Crystal	Space group	System	Method	Minimum optical phonon frequency ω_min at the Γ point (imaginary modes negative) [cm-1]
B2PSb	C2/m, #12	-	HSE12s	-229.4
CdHgZn2Se4	P3m1, #156	at 4 GPa	GGA-PBEsol	11.27
BaNi3	R-3m	+1% uniaxial strain along [0001]	r2SCAN meta-GGA	44.97
Mn (manganese)	R-3m, #166	at 15 GPa	MEAM (force field)	82.87